Simulation summary

Formula, Symmetry, System, Method, Remark, Result
reaction Ti(N(CH3)2)2* + H* → Ti(N(CH3)2)* + HN(CH3)2* on Al-terminated Al3Ti(110), -, -, harmonic transition-state theory on r²SCAN+rVV10//rev-vdW-DF2, "the same calculation in rev-vdW-DF2 missed its lab check on barriers; may include the slab's own magnetism; the saddle is only one stage's, and another may be higher; DFT didn't follow the whole path", "log10 of the forward rate constant in s⁻¹ (200 °C, per site at unit coverages) -3.6; log10 of the forward rate constant in s⁻¹ (300 °C, per site at unit coverages) -0.5; log10 of the forward rate constant in s⁻¹ (400 °C, per site at unit coverages) 1.6"
formation of Al(N(CH₃)₂)* and acac* from Al(N(CH₃)₂)(acac)* on the Al/Ir-terminated (110) facet of IrAl, -, acac: acetylacetonate, harmonic transition-state theory on optB88-vdW//rev-vdW-DF2, the same calculation in rev-vdW-DF2 missed its lab check on barriers; the saddle has no imaginary mode on a rigid slab; the surface itself rearranges; a much lower path may exist; DFT didn't follow the whole path, "log10 of the forward rate constant in s⁻¹ (200 °C) -5.8; log10 of the forward rate constant in s⁻¹ (300 °C) -2.7; log10 of the forward rate constant in s⁻¹ (400 °C) -0.6; log10 of the backward rate constant in s⁻¹ (300 °C, per site at unit coverages) 8.5"
rhodium silicide (RhSi), No. 62, Siᵢ defect, r²SCAN + transition-state theory with r²SCAN vibrations, this method missed its lab check on diffusion in compounds, log10 of the defect's own diffusion coefficient in cm²/s at 300 °C (along b) -6.9
isolated neutral V–Co atom pair, -, minimum-energy electronic state among those found, scalar-relativistic r²SCAN, -, highest occupied orbital energy (1.8 Å apart) -3.40 eV
diamond cubic silicon, No. 227, "Cᵢ defect, charge -1, Cs symmetry, local vibrational mode: the 2nd highest of 2", HSE06 at r²SCAN's lattice, -, "harmonic wavenumber (64-site cell, one k-point) 867 cm-1"
nitrogen incorporated at one Si lattice site 1.5 Å beneath the IrSi(011) surface (Si-terminated), -, "c > a > b cell setting, N does not stay on the site when relaxed", rev-vdW-DF2, this method missed its lab check on pure metals, "substitution energy (N taken from gaseous NH3 minus 3/2 H2, Si returned to solid Si) 4.43 eV; segregation energy (from the like site 4.5 Å deep, negative if this site is favored) -0.66 eV"
reaction Ir(cod)(Cp)* + O* → Ir(cod)* + cyclo[CH(O)CHCHCHCH]* on Ir(111), -, "cod: 1,5-cyclooctadiene", rev-vdW-DF2, this method puts whole depositions too far uphill, reaction energy (each species adsorbed separately) -2.46 eV
aluminum nitride (AlN), No. 186, "wurtzite phase, tensile loading in the [21̄1̄0] direction under 8 GPa constant confining pressure, remaining stresses relaxed, stress and strain measured from the hydrostatically compressed state", HSE06 on r²SCAN geometries, not checked against measurements, ideal tensile strength (estimated at r2SCAN's peak strain) 32.0 GPa
H adatom on free-standing monolayer h-BN, -, -, HSE06, "such sites, shapes and spins missed their lab check", "net spin moment (charge -1) 0.0 μB; distance from the H atom to its nearest neighbour, B (charge -1) 1.24 Å; Bader charge of the H atom (charge -1) -0.66 e"
beta-silicon nitride, No. 176, "Cᵢ defect, charge +3, spin 1/2, about Cs symmetry, nucleus: Si with 4 N at 1.72 to 1.75 Å, 4.32 Å from the atom with the most spin", HSE06, the isotropic part lacks core polarization, principal ²⁹Si hyperfine value (smallest in size) -12.4 MHz; principal ²⁹Si hyperfine value (middle in size) -12.4 MHz; principal ²⁹Si hyperfine value (largest in size) -17.2 MHz
reaction in water of the HF₂⁻ anion with the silicon nitride model compound Si(NHSiH₃)₃-NH₂ to break the Si–N bond, -, "associative pathway, 3 additional explicit waters, etchant concentration 1 mol/L", B3LYP-D4/C-PCM, this method missed its lab check; ωB97M-V's Si-N barriers are far below those from measured etch rates, Gibbs energy rise at 25 °C (between the two points that set ωB97M-V's barrier) 44.3 kJ/mol
clean ruthenium (0001) surface, -, "TaCl5 adsorbed on a full inhibitor layer of aniline (bound by aniline → C6H6N* + ½ H2; 1.9 per nm²), less one molecule per cell,, simulation cell cross-section 1.57 nm²", transition-state theory on r²SCAN+rVV10, not checked against measurements; with estimated vibrations, Arrhenius activation energy of molecular desorption (400 °C) 4.13 eV; log10 of the prefactor of molecular desorption in s⁻¹ (400 °C) 18.0; log10 of the rate constant of molecular desorption in s⁻¹ (250 °C) -21.8; log10 of the rate constant of molecular desorption in s⁻¹ (400 °C) -12.9; log10 of the rate constant of molecular desorption in s⁻¹ (550 °C) -7.3
alpha-aluminum oxide, -, "Be_Al defect, charge state -1, Be relaxed off-center", HSE06, -, on-site force constant of Be (softest direction) 4.9 eV/Å²; on-site force constant of Be (intermediate direction) 17.1 eV/Å²; on-site force constant of Be (stiffest direction) 17.1 eV/Å²
rhombohedral aluminium fluoride, -, B_Al defect, r²SCAN with HSE06 band edges + a polaron self-interaction correction, -, zero phonon line (electron capture at charge +1) 6.84 eV; relaxation energy (electron capture at charge +1) 2.19 eV; mean phonon energy (electron capture at charge +1) 67 meV; lower bound on the Huang Rhys factor (electron capture at charge +1) 32.8; classical barrier to nonradiative capture (electron capture at charge +1) 2.48 eV; emission width at 300 K (electron capture at charge +1) 0.97 eV
methylated amorphous SiO₂ with 2.8 Si-CH₃/nm² and 1.4 OH/nm² (model of SiOCH), -, "reaction O-H* + Ta(NtBu)(NMe2)3 → O-Ta(NHtBu)(NMe2)3* (Ta(NtBu)(NMe2)3 = (tert-butylimido)tris(dimethylamido)tantalum), simulation cell cross-section 1.45 nm²", r²SCAN+rVV10, this method missed its lab check on barriers; one patch of a glass that a learned potential made; the slab may have a lower form, activation barrier (from the adsorbed state) 0.29 eV; transition-state energy (relative to the separated reactants) -0.80 eV
amorphous HfO₂ with 6.7 OH groups/nm², -, "Hf atom (in C8H25HfN4; bonded to 4 N, and to 2 O of the surface) of reacted Hf(NMe2)4 (turned into C8H25HfN4 (with H from the slab, on Hf and O)), coverage 0.84 × 10¹⁴ cm⁻²", r²SCAN ΔSCF on r²SCAN+rVV10 geometries, "not checked against measurements; one small patch, and a learned potential made the glass; other products may be lower; less sure for a transition metal in a compound", core-level Hf 4f7/2 binding-energy shift (relative to Hf bonded to 4 N in gaseous Hf(NMe2)4) 0.38 eV; initial-state part of the Hf 4f7/2 shift (relative to Hf bonded to 4 N in gaseous Hf(NMe2)4) 1.21 eV; final-state (screening) part of the Hf 4f7/2 shift (relative to Hf bonded to 4 N in gaseous Hf(NMe2)4) -0.83 eV
reaction AlH(CH₃)₂Br* + ScBr₂* → Al(CH₃)₂Br* + ScHBr₂* on the Al/Sc-terminated Al₃Sc(111) surface, -, -, RPBE//rev-vdW-DF2, "the saddle is only one stage's, and another may be higher; the barrier may be too low, as DFT didn't follow the whole path; DFT didn't follow the whole path", activation barrier from the separately adsorbed reactants 0.14 eV
bixbyite indium(III) oxide, -, "Oᵢ-Zr_In associate, charge +1, C1 symmetry, local vibrational mode: the highest of 2, mainly a stretch of O-O", PBEsol at r²SCAN's lattice, "its lab check passed, but had no case like this", harmonic wavenumber 913 cm-1
splitting of chemisorbed CHNH into adsorbed CNH and a hydrogen adatom on Si-terminated C54-type TiSi₂(111), -, -, harmonic transition-state theory on RPBE//rev-vdW-DF2, the surface itself rearranges, "log10 of the backward rate constant in s⁻¹ (300 °C, per site at unit coverages) 8.6"
"substrate-free Hf₀.₅Zr₀.₅O₂ film with a thickness of 6 cation layers, cut parallel to the (100) plane of the polar Pca21 crystal", -, "3 H₂O adsorbed for every 26 Å² of each face, alternately stacked Hf and Zr planes, polar direction parallel to c", LDA on r²SCAN+rVV10 geometries, not checked against measurements; some molecules are loosely bound and turn easily; sensitive to the arrangement of H, vacuum level at the polarization's positive face minus that at its negative face -1.20 eV
4H-SiC, P63mc, "Cl on C's site next to interstitial H, 4H polytype, charge +2, Cs symmetry, local vibrational mode: the 3rd highest of 3, a bend or wag of H across its bond to Si", r2SCAN, the structure may be metastable in r2SCAN, harmonic wavenumber 1288 cm-1
wurtzite GaN with Be on 16.7% of the cation sites and Ti on 16.7% of the cation sites, -, "stress-free, one quasi-random Ga32Be8Ti8N48 cell", r²SCAN+rVV10, not checked against measurements, electromechanical coupling kt² 3.6 %
CH₃ adlayer on Al-terminated Al₃Ta(110), -, cell cross-section 1.4 nm^2, r²SCAN+rVV10//rev-vdW-DF2, "not checked against measurements; the surface itself rearranges; may be far too high, as forms that rebuild the surface were set aside", mean adsorption energy per adsorbate (negative if bound) (12.9 per nm²) -1.26 eV
H at an interstitial site in amorphous InGaZnO₄ formed by cooling at 270 K/ps, -, "O–(1 In, 2 Ga) sites, mean value", r2SCAN, a learned potential made the glass; not checked against measurements, energy relative to the average O site (charge +1) 0.15 eV
gaseous BHCl, -, name: chlorohydridoboron, ωB97X-D3(BJ), -, zero-point energy 0.274 eV
ZnO(s), P63mc, etch reaction ZnO(s) + 2 HCl(g) + 2 NH3(g) → ZnCl2(NH3)2(g) + H2O(g), RPBE//r²SCAN+rVV10, only r2SCAN+rVV10 has a lab check's verdict, overall reaction energy per atom removed -2.00 eV
"aqueous conversion of [RuF(OH)3(H2O)2] (octahedral, triplet) to [RuF(OH)3(H2O)] (trigonal bipyramidal, singlet)", -, stoichiometry completed with H₂O(l), LC-ωPBE-D3(BJ)/SMD//B3LYP-D4 with no outer waters, not checked against measurements, standard Gibbs energy change at 25 °C 12.6 kJ/mol
parallel-plate capacitor of wurtzite-type Al₀.₆₇Sc₀.₃₃N(0001) with both Al(111) plates grounded, -, "8 cation planes thick, ordered alloy with zigzag chains of the rarer cation, fcc Al strained to fit the film, abrupt single-domain model, with 1/3 F added for each outermost cation at its top interface, at the bottom electrode", RPBE on r²SCAN+rVV10 geometries, the same calculation in r2SCAN+rVV10 missed its lab check; an electrode reconstructed; includes any change in the interface's bonding, change in the electron barrier on polarization switching (pointing away from the electrode minus toward it) -0.21 eV
near-interface N dangling bond back-bonded to two Si for Si₃N₄ on Si(001), -, "0.0 Å into the Si from interface 2, total charge +1, reaction: among the atoms of N-H + H in a bond of the channel, a step that breaks Si-H and Si-H and forms Si-Si and N-H", r²SCAN + transition-state theory with a kT/h prefactor, one path at one site in one model; a more direct path may be much lower; the reactants have a lower arrangement; the same calculation in HSE06 missed its lab check, log10 of the zero-point-corrected forward rate per second (at 125 °C) 7.8; log10 of the zero-point-corrected forward rate per second (at 400 °C) 10.1
gaseous AsS2⁻, -, "singlet, anion of: arsenic disulfide", ωB97X-D3(BJ), -, harmonic wavenumber (mode 1 of 3 in ascending order) 201 cm-1; harmonic wavenumber (mode 2 of 3 in ascending order) 516 cm-1; harmonic wavenumber (mode 3 of 3 in ascending order) 520 cm-1
"amorphous mixed oxide of indium, gallium and zinc in the atomic proportions 4:1:1", -, "O atom (bonded to 3 In; 3.86 Å from the defect) at interstitial H (charge +1; as a hydroxyl; nearest metals Zn at 2.5 Å, In at 2.6 Å, Ga at 2.6 Å, In at 2.7 Å and In at 3.0 Å)", r2SCAN, "not checked against measurements; a learned potential made the glass; without the cell's charged background, about 0.2 eV higher per unit of positive charge; with the core hole its sign may differ", initial-state O 1s binding-energy shift (relative to its element's mean in the defect-free film) -0.22 eV; initial-state O 1s binding-energy shift (relative to the same atom without the defect) -0.07 eV
monoclinic zirconium dioxide, -, "Hᵢ-F_O associate, charge 0, at a 3-fold site of O, C1 symmetry, local vibrational mode: the 2nd highest of 3", r2SCAN, -, "harmonic wavenumber 1328 cm-1; harmonic wavenumber (72-site cell, one k-point) 1322 cm-1; harmonic wavenumber (D in place of the defect's H) 954 cm-1"